Crystal & System & Method & Remark & Quadrupole coupling C_Q of ⁶⁷Zn [MHz] & Field-gradient asymmetry η \\
\hline
amorphous InGaZnO4 & Zn atom (with a share of the trapped electrons; neighbours O at 2.00, 2.11 and 2.12 Å; nearest metal Zn at 2.53 Å; 1.54 Å from the defect) at an O vacancy holding one H (charge -1; as H on metal; the missing O was bonded to 3 In and 1 Zn; nearest metals Zn at 1.5 Å, Zn at 1.7 Å, Zn at 1.8 Å, Zn at 2.4 Å and Zn at 3.2 Å) & r2SCAN & such values missed their lab check; a learned potential made the glass; metals trap two of the electrons, and in HSE06 such forms are almost never as stable as charge +1; includes a lasting rearrangement of the glass & -13.9 & 0.54 \\